DFT (LDA) gives a neutral As vacancy (site 2 of 4) in GaIn4As4Sb (space group Cm) (30-atom simulation cell, with respect to the elemental phases) (remark: doubtful: it includes the strain energy of another functional's geometry) a formation energy of 2.68 eV.
r2SCAN+SOC predicts that a neutral Ge-on-Ir antisite in IrGeP (space group Pmn21) (24-atom simulation cell, with respect to the elemental phases) (remark: doubtful: it includes the strain energy of another functional's geometry) has a formation energy of 3.89 eV.
MACE-MPA-0 (machine-learned potential) predicts that a neutral Co-on-Pt antisite (next to 4 Co, 4 Fe, 2 Ni and 2 Pt) in Ni5Pt2Co2Fe3 (space group Pmm2) (48-atom simulation cell, with respect to the elemental phases) has a formation energy of 0.44 eV.
mBEEF gives neutral interstitial He in barium cuprate (space group P3121) (36-atom simulation cell, with respect to the elemental phases) (remark: doubtful: it includes the strain energy of another functional's geometry) a formation energy of 0.57 eV.